First-principles data

the orthorhombic Pb2HgF6 (100) surface [Immm] (8.2 Å film) was studied in HSE06, where its theoretical bandgap equals 4.5 eV.